Calculated properties

* cubic Sc6Al2O [Fm-3m]: BEEF-vdW density of states within about 0.4 eV of the Fermi level 0.990 states/eV per atom
* trigonal Ta4V2C3 [P3m1]: DFT (r2SCAN) density of states within about 0.4 eV of the Fermi level 0.362 states/eV per atom
* tetragonal ZrCoPt2 [P4/mmm], V_Zr (q = 0), 32-atom host supercell: DFT (r2SCAN) density of states within about 0.4 eV of the Fermi level 0.441 states/eV per atom, spin polarisation near the Fermi level -61.68 %, net spin moment of the cell 10.74 μB, largest spin moment on one atom 1.810 μB
* Sc5Pt4Sn [P4/mmm], Hf substituting for Sc (site 3 of 3), 1 in 20: OFR2 density of states within about 0.4 eV of the Fermi level 0.654 states/eV per atom
* tetragonal RuNi3Al4 [P4/mmm], Fe_Ni (next to 8 Al and 6 Ni), 1 in every 12 substituted: DFT (r2SCAN) density of states within about 0.4 eV of the Fermi level 0.402 states/eV per atom, spin polarisation near the Fermi level 3.49 %, net spin moment of the cell 0.789 μB, largest spin moment on one atom 1.359 μB
* IrAl6Si2 [P31m], Pt substituting for Ir, 1 in 6: DFT (PBEsol) (remark: doubtful) density of states within about 0.4 eV of the Fermi level 0.273 states/eV per atom
* monoclinic Ti4PdS8 [C2/m], P_S (site 1 of 3), 1 in every 16 substituted: TM density of states within about 0.4 eV of the Fermi level 0.367 states/eV per atom
* cubic Sr2TiTaO6 [Fm-3m]: DFT-LDA density of states within about 0.4 eV of the Fermi level 0.211 states/eV per atom
* hexagonal Zr4AuC2As [P-6m2]: HSE03 density of states within about 0.4 eV of the Fermi level 0.443 states/eV per atom
* B2 RuAl [Pm-3m]: hybrid DFT (HSE06) (remark: doubtful) density of states within about 0.4 eV of the Fermi level 0.611 states/eV per atom
* orthorhombic La4Pt2Pd6Al7Ni [Amm2], intermediate defect pair: HISS density of states within about 0.4 eV of the Fermi level 0.540 states/eV per atom
* cubic perovskite BaNbO3 [Pm-3m], Ge_Nb, 12.5% Ge doping: DFT (r2SCAN) density of states within about 0.4 eV of the Fermi level 0.269 states/eV per atom
* hexagonal ScNi5 [P6/mmm]: LDA (VWN) density of states within about 0.4 eV of the Fermi level 1.180 states/eV per atom, largest spin moment on one atom 0.000 μB
* tetragonal ZrPd4Zn5 [P4/mmm]: hybrid DFT (HSE06) density of states within about 0.4 eV of the Fermi level 0.334 states/eV per atom
* monoclinic HfTa4Nb2C7 [C2/m], V_C (q = 0) (next to 2 Hf, 1 Nb and 3 Ta), 28-atom host supercell: hybrid DFT (HSE06) density of states within about 0.4 eV of the Fermi level 0.274 states/eV per atom
* monoclinic HfWTi2O8 [C2], Hf_Ti (q = 0), 36-atom host supercell: DFT (PBEsol) density of states within about 0.4 eV of the Fermi level 0.511 states/eV per atom, spin polarisation near the Fermi level 47.68 %, net spin moment of the cell 4.643 μB, largest spin moment on one atom 0.468 μB
* orthorhombic Ca4Al3Si [Pmm2], Ga_Si, 1 in every 4 substituted: DFT (r2SCAN) density of states within about 0.4 eV of the Fermi level 0.542 states/eV per atom
* Ti5NbAl2C4 [P-3m1], Pb substituting for Al, 25% Pb: DFT (PBEsol) density of states within about 0.4 eV of the Fermi level 0.336 states/eV per atom
* orthorhombic La2PtNi3As4 [C222], Ag_Ni (5-fold site), 1 in every 9 substituted: DFT (r2SCAN) density of states within about 0.4 eV of the Fermi level 0.437 states/eV per atom
* SrFe2In3 [Cmcm], Cu substituting for Fe, 1 in 8: DFT (r2SCAN) (remark: not the ground state) density of states within about 0.4 eV of the Fermi level 0.519 states/eV per atom, spin polarisation near the Fermi level -39.26 %, net spin moment of the cell 18.93 μB, largest spin moment on one atom 2.972 μB
* cubic TaRhCo4 [F-43m], Mo_Ta, 1 in every 4 substituted: DFT (r2SCAN) (remark: doubtful) density of states within about 0.4 eV of the Fermi level 0.982 states/eV per atom, spin polarisation near the Fermi level -58.12 %, net spin moment of the cell 28.3 μB, largest spin moment on one atom 1.901 μB
* trigonal Ba3Sc2ZrO9 [P-3m1]: optB86b-vdW density of states within about 0.4 eV of the Fermi level 0.826 states/eV per atom
* RhCuAl2 [Fm-3m], Pb substituting for Al, 1 in 16: DFT (PBEsol) density of states within about 0.4 eV of the Fermi level 0.374 states/eV per atom
* orthorhombic LaAgZn2 [Pnma]: hybrid DFT (HSE06) density of states within about 0.4 eV of the Fermi level 0.598 states/eV per atom
* ZrTa3C4 [R-3m], neutral Zr vacancy, 32-atom cell: mBEEF density of states within about 0.4 eV of the Fermi level 0.272 states/eV per atom
* hexagonal Mn3Co [P63/mmc], Ni_Mn, 1 in every 18 substituted: hybrid DFT (HSE06) density of states within about 0.4 eV of the Fermi level 0.575 states/eV per atom
* rhombohedral Mg2La3Al7 [R-3m]: r²SCAN+SOC density of states within about 0.4 eV of the Fermi level 0.407 states/eV per atom
* hexagonal Ti3SiGe2 [P63/mmc], Mn_Ti (next to 6 Ge), 1 in every 18 substituted: DFT (r2SCAN) density of states within about 0.4 eV of the Fermi level 0.367 states/eV per atom, spin polarisation near the Fermi level 5.48 %, net spin moment of the cell 3.066 μB, largest spin moment on one atom 3.303 μB
* Sc4Rh2CuZn [R-3m]: DFT (PBEsol) density of states within about 0.4 eV of the Fermi level 0.644 states/eV per atom
* BaCu2Al3 [P6/mmm], neutral Al interstitial, 36-atom cell: hybrid DFT (HSE06) (remark: doubtful: a label or description may not fit the structure that was computed) density of states within about 0.4 eV of the Fermi level 0.270 states/eV per atom
* tetragonal LaScTiIr2 [I-4m2], Hf_Sc, 1 in every 5 substituted: DFT (PBEsol) (remark: doubtful: the average over energy may be far from the value at the Fermi level itself, and can even change the other way) density of states within about 0.4 eV of the Fermi level 0.894 states/eV per atom
* orthorhombic Y2AgNi3Ge4 [C222]: SCAN+rVV10 density of states within about 0.4 eV of the Fermi level 0.445 states/eV per atom